DFT results

With PET-MAD-S 1.6+D3(BJ) (machine-learned potential), we obtain for InSb3Se2Te4 [Pm] a frequency of the lowest Γ-point optical mode (negative values denote imaginary frequencies) of 41.31 1/cm. Calculations on ZnMgO2 [R3m] ((0001) biaxial strain, ε_∥ = +2.4%, ε_⊥ = 0) with r²SCAN+D3(BJ)-ATM yield a frequency of the lowest Γ-point optical mode (negative values denote imaginary frequencies) of 128.0 1/cm, an average high-frequency dielectric constant of 3.529, a static refractive index n(0) averaged over directions of 1.879 and a n_e − n_o of -0.043.